Calculated properties

Calculations on SrZn$_{3}$Si (I4mm, no. 107) with DFT-r2SCAN yield a phonon-limited resistivity at 300 K of 15.1 μΩ cm. Calculations on BeZn$_{2}$Te$_{3}$ (P3m1, no. 156) (at 1.5 GPa) with DFT-HSE06 yield a change in volume of -2.725 %. Calculations on In3Al2GaP5Bi (Cm) with HSEsol yield an electron effective mass of 0.14 electron masses. Calculations on TiNbVBi (I4/mmm, no. 139) (-1% biaxial strain in the (100) plane) with PET-OMAD-S (machine-learned potential) (remark: without LO-TO splitting) yield a highest zone-center phonon of 243 cm⁻¹. With DFT-r2SCAN, we obtain for AuAg$_{2}$In (I4/mmm, no. 139) a volume of 18.4 Å³ per atom. With BEEF-vdW, we obtain for Au$_{2}$ZnGeTe$_{4}$ (I$\bar{4}$, no. 82) a formation energy of -0.13 eV per atom. With WC, we obtain for Ba$_{2}$CdF$_{6}$ (Immm, no. 71) a formation energy of -3.39 eV per atom. Calculations on ordered Ba$_{0.5}$Sr$_{0.5}$Cl$_{2}$ (R$\bar{3}$m, no. 166) with vdW-DF3-opt1 yield a volume of 29.6 Å³ per atom. With WC, we obtain for Na$_{2}$HgSiSSe$_{3}$ (Cm, no. 8) (remark: doubtful: it includes the strain energy of another functional's geometry) a formation energy of -0.67 eV per atom. Calculations on MgTi2Pt3 (P4/mmm) with DFT-HSE06 yield a theoretical band gap of 0.00 eV. With PET-OMAD-S (machine-learned potential), we obtain for BeCu2PbSe4 (I-42m) a bulk modulus of 61 GPa. With SCAN+rVV10, we obtain for Li2RbSbBr6 (R-3, No. 148) a formation energy of -1.52 eV per atom.